Computed values

[DFT-PBE] FeNi3B2 (Fmm2), (110) surface, 3.6 Å film: average DOS within approximately ±0.2 eV of the Fermi level = 0.830 states/eV per atom, spin polarization near E_F = -45.00 %, largest single-site spin moment (m_max) = 2.508 μ_B
[DFT-PBE] cubic silicon diphosphide: average DOS within approximately ±0.4 eV of the Fermi level = 0.130 states/eV per atom